First-principles data

Calculations on Hf<sub>3</sub>Zr<sub>2</sub>O<sub>4</sub>N [#160] with SevenNet-l3i5 (machine-learned potential) yield an E<sub>f</sub> of -2.14 eV atom⁻¹.